formula  space group  system  functional  result
VPt₃(311) surface  Pm3̄m  t_film = 3.5 Å  PBEsol+DMFT  largest long-lived d-shell local moment in the paramagnetic state 1.433 μ_B; largest equal-time local magnetic moment of any d shell 2.269 μ_B; quasiparticle mass renormalisation 1.807
MoSi2-type Ti₂Pd(101) surface  -  t_film = 8.8 Å  PBEsol+DMFT  largest long-lived d-shell local moment in the paramagnetic state 0.422 μ_B; largest equal-time local magnetic moment of any d shell 1.744 μ_B; quasiparticle mass renormalisation 1.274
Zr4Ni8AlGaSb2  C2/m  -  PBEsol+DMFT  largest long-lived d-shell local moment in the paramagnetic state 0.068 μ_B; largest equal-time local magnetic moment of any d shell 1.027 μ_B; quasiparticle mass renormalisation 1.181
Mn₂CoAl  F4̄3m  indium-for-cobalt substitution (InCo), substitution level 1/8  PBEsol+DMFT  largest long-lived d-shell local moment in the paramagnetic state 3.342 μ_B; largest equal-time local magnetic moment of any d shell 3.551 μ_B
MnPtCu₂(100) surface  I4/mmm  t_film = 5.5 Å  PBEsol+DMFT  largest long-lived d-shell local moment in the paramagnetic state 4.048 μ_B; largest equal-time local magnetic moment of any d shell 4.114 μ_B
titanium monotelluride  P4/nmm  -  PBEsol+DMFT  largest long-lived d-shell local moment in the paramagnetic state 0.176 μ_B; largest equal-time local magnetic moment of any d shell 1.655 μ_B; quasiparticle mass renormalisation 1.230
Ti₂Fe₃Ge₂  R3m  -  PBEsol+DMFT  largest long-lived d-shell local moment in the paramagnetic state 0.733 μ_B; largest equal-time local magnetic moment of any d shell 1.817 μ_B
ScTi₂Co₃  P4/mmm  neutral cobalt-on-titanium antisite (CoTi), simulation box of 24 atoms  PBEsol+DMFT  largest long-lived d-shell local moment in the paramagnetic state 1.186 μ_B; largest equal-time local magnetic moment of any d shell 1.687 μ_B